DFT results

According to r2SCAN meta-GGA, an O atom (bonded to 1 Ga and 2 Zn; 3.81 Å from the defect) at interstitial H (charge +1; as a hydroxyl; nearest metals In at 2.4 Å, Zn at 2.5 Å, Zn at 2.6 Å, In at 2.6 Å and Ga at 2.7 Å) in InGaZnO<sub>4</sub> in the amorphous state (remark: not checked against measurements; a learned potential made the glass; without the cell's charged background, about 0.2 eV higher per unit of positive charge; with the core hole its sign may differ) has an initial-state O 1s core-level shift (CLS) from the mean O binding energy in the defect-free film of 0.20 eV and a defect-induced initial-state shift in the O 1s binding energy of the same atom of 0.19 eV.

At the r2SCAN meta-GGA level, the complex formed by a substitutional Mg impurity at the Si site and a substitutional Mg impurity at the Si site in quartz (silica) in P3<sub>2</sub>21 (charge state -2) (remark: such values missed their lab check) shows an initial-state Si 2p core-level shift ΔE<sub>B</sub> with respect to the perfect crystal for the atom at 3.9 Å from the defect centre of -2.32 eV and an initial-state Si 2p core-level shift ΔE<sub>B</sub> with respect to the perfect crystal for the atom at 4.7 Å from the defect centre of -2.24 eV.